Simulation summary

Within r²SCAN, ScZrNiZn [F4̄3m] is found to have a N(EF) of 0.84 per eV per atom.

CaPdGa2Al4 [P4/mmm] was studied in r²SCAN, where its N(EF) equals 0.28 per eV per atom.